Computed values

We ran r2SCAN meta-GGA on FeCoAl12 [No. 38] and found that its electrical resistivity at 300 K is 35.0 μΩ-cm.
We ran r2SCAN meta-GGA on Zn2GaSbO6 [No. 146] and found that its phonon free energy Fph(50 K) is 67 meV atom⁻¹, its phonon free energy Fph(100 K) is 65 meV atom⁻¹, its phonon free energy Fph(200 K) is 57 meV atom⁻¹, its phonon free energy Fph(298 K) is 41 meV atom⁻¹, its phonon free energy Fph(600 K) is -44 meV atom⁻¹ and its phonon free energy Fph(1000 K) is -211 meV atom⁻¹.
We ran r2SCAN meta-GGA on Na2BSO4F3 [No. 2] (temperature: 300 K) and found that its a-axis phonon thermal conductivity κph is 0.92 W/m·K, its κL along b is 1.2 W/m·K and its κph ∥ c is 1.2 W/m·K.
When negative charge carriers (e⁻) in Ba4SnF10 [No. 87] is calculated with HSE06 with spin–orbit coupling, the Seebeck coefficient S at T = 300 K and doping concentration 1e+18 cm⁻³ is -609 μV/K, the Seebeck coefficient S at T = 300 K and doping concentration 1e+19 cm⁻³ is -411 μV/K, the Seebeck coefficient S at T = 300 K and doping concentration 1e+20 cm⁻³ is -223 μV/K and the Seebeck coefficient S at T = 300 K and doping concentration 1e+21 cm⁻³ is -80 μV/K.
When Zr(C2O4)(OH)2 [No. 15] is calculated with r2SCAN meta-GGA, the average on-site IFC (Zr) is 395 N/m, the average on-site IFC (H) is 261 N/m, the average on-site IFC (C) is 903 N/m and the average on-site IFC (O) is 434 N/m.
We ran r2SCAN+rVV10 on lithium chlorosulfonate [No. 12] (remark: without LO-TO splitting) and found that its ω_max(Γ) is 1319 cm^-1.
We ran r2SCAN+rVV10 and r2SCAN on RbLuS2 [No. 166] and found that its αe is 1.82, its electron polaron stabilization energy is 65 meV, its electron polaron mass is 0.73 m₀, its Fröhlich polaron coupling constant for holes is 2.17, its binding energy of the hole polaron is 77 meV and its h⁺ polaron eff. mass is 1.2 m₀.
We ran r2SCAN with spin–orbit coupling on negative charge carriers (e⁻) in GaNbF6 [No. 148] (remark: The electrons are so heavy that they may hop rather than move in bands, which the calculation assumes) and found that its Seebeck coefficient S at T = 900 K and doping concentration 1e+18 cm⁻³ is -867 μV/K, its Seebeck coefficient S at T = 900 K and doping concentration 1e+19 cm⁻³ is -669 μV/K, its Seebeck coefficient S at T = 900 K and doping concentration 1e+20 cm⁻³ is -470 μV/K and its Seebeck coefficient S at T = 900 K and doping concentration 1e+21 cm⁻³ is -271 μV/K.
We ran r2SCAN meta-GGA on spinel CuFeCr4S8 (temperature: 600 K) and found that its 50% thermal conductivity accumulation frequency is 56 cm^-1 and its 90% thermal conductivity accumulation frequency is 149 cm^-1.
We ran r2SCAN+rVV10 on ThHTeI [No. 160] (temperature: 300 K) and found that its κph is 7.1 W/m·K, its isotope-pure lattice thermal conductivity (LTC) is 7.2 W/m·K, its phonon thermal conductivity for a grain size of 100 nm is 3.9 W/m·K, its lattice component of thermal diffusivity is 6.1 mm²/s, its CV per unit volume is 1.17 MJ/(m³ K) and its heat-capacity-weighted anharmonic linewidth-to-frequency ratio in percent is 1.3.
When Ba2YScO5 [No. 36] is calculated with r2SCAN meta-GGA, the max. thickness-shear k² is 8.6 %, the max. e31,f (clamped film) is 1.01 C m⁻² and the maximum energy harvesting figure of merit is 6.2 GPa.
When SrAg2Al5 [No. 71] is calculated with r2SCAN meta-GGA, the resistivity temperature coefficient α at 300 K is 0.37 % per K, the resistivity ρ at T = 77 K is 2.0 μΩ-cm, the lowest 8 nm nanowire resistivity among the three axes at 300 K is 23 μΩ-cm, the current-weighted average electron MFP ⟨ℓ⟩ at 300 K is 13 nm, the transport relaxation time τtr (Drude model, 300 K) is 13 fs and the electronic heat conductivity λe at 300 K by the Wiedemann–Franz–Lorenz law is 55 W/m·K.